DFT results

r²SCAN-D4//ωB97X-D3(BJ) run on gas-phase ion-pair formation e⁻ + NiF(acac) → Ni(acac)⁺ + F⁻ + e⁻, acac: acetylacetonato (remark: not checked against measurements) finished: thermochemical threshold at 0 K = 8.61 eV
r²SCAN-D4//ωB97X-D3(BJ) run on gas-phase dissociative ionization e⁻ + RhMeCl2 → RhCl2⁺ + CH3 + 2 e⁻ (remark: not checked against measurements; a ground state's spin is unsure) finished: thermochemical threshold at 0 K = 11.79 eV
B2GP-PLYP-D3(BJ)//ωB97X-D3(BJ) run on gas-phase dissociative electron attachment e⁻ + Sn(O)Me → SnO⁻ + CH3 (remark: not checked against measurements) finished: thermochemical threshold at 0 K = -0.38 eV
CCSD(T)//ωB97X-D3(BJ) run on the gas-phase ion-pair formation e⁻ + PO2H → PO2⁻ + H⁺ + e⁻ (remark: not checked against measurements) finished: thermochemical threshold at 0 K = 13.65 eV
ωB97M-V//ωB97X-D3(BJ) run on the gas-phase dissociative ionization e⁻ + GeMe2(vinyl) → GeMe2 + C2H3⁺ + 2 e⁻ (remark: not checked against measurements; a structure keeps a stray imaginary mode) finished: thermochemical threshold at 0 K = 10.85 eV
PBE0-D3(BJ)//ωB97X-D3(BJ) run on gas-phase ion-pair formation e⁻ + allyl → C2H3⁺ + CH2⁻ + e⁻, parent molecule: allyl radical (remark: not checked against measurements) finished: thermochemical threshold at 0 K = 13.49 eV
PBE0-D3(BJ)//ωB97X-D3(BJ) run on gas-phase dissociative ionization e⁻ + AlCl2(OEt) → AlCl(OEt) + Cl⁺ + 2 e⁻ (remark: not checked against measurements) finished: thermochemical threshold at 0 K = 17.87 eV
PBE0-D3(BJ)//ωB97X-D3(BJ) run on gas-phase reaction e + (InI3)2 → InI3 + InI3⁻ (dissociative attachment) (remark: not checked against measurements) finished: thermochemical threshold at 0 K = -1.40 eV